compound	case	functional	remark	E − Ewz [meV per formula unit]
Sc-substituted GaN in the zinc blende structure, with a Sc cation site fraction of 8.33%	zero external stress, random alloy modelled by one Ga₄₄Sc₄N₄₈ SQS	r2SCAN+rVV10	not checked against measurements	22.4